DFT results

r2SCAN+rVV10 gives Ta₁₆CsTe₃Se₅ (No. 8) a magnetic moment of 0.00 μ_B/atom.